DFT results

Q: What does OFR2 give for BaGe2 (space group P6/mmm)?
A: The average DOS within approximately ±0.2 eV of the Fermi level is 0.475 states/eV per atom.

Q: What does DFT (PBEsol) give for Co2Cu4Al (space group R3m)?
A: The average DOS within approximately ±0.2 eV of the Fermi level is 0.646 states/eV per atom, the spin polarisation in the vicinity of the Fermi level is -44.90 % and the largest on-site spin moment is 1.627 μ_B.

Q: What does r2SCAN meta-GGA give for MnFe3Pd3Ni (space group Pmm2) (P = 8 GPa)?
A: The average DOS within approximately ±0.2 eV of the Fermi level is 0.567 states/eV per atom, the spin polarisation in the vicinity of the Fermi level is -53.41 % and the largest on-site spin moment is 3.824 μ_B.

Q: What does vdW-DF-C09 give for AgNi3Au3In3 (space group P3m1)?
A: The average DOS within approximately ±0.2 eV of the Fermi level is 0.497 states/eV per atom.